Heusler Ni₂ZnGe was studied in r2SCAN, where its heat of formation equals -0.21 eV atom⁻¹.
Th₂MoC₂ (space group I4/mmm, #139) was studied in PBEsol, fully quasi-harmonic, where its average linear CTE at 300 K from full quasi-harmonic PBEsol calculations equals 4.1 ppm/°C.